Simulation summary

Within TPSS, Y6Ge3Se2S (C2/m) (remark: doubtful: it includes the strain energy of another functional's geometry) is found to have an excess enthalpy over a mechanical mixture of R-3m Y2GeSe and R-3m Y2GeS of 4.054 meV/atom.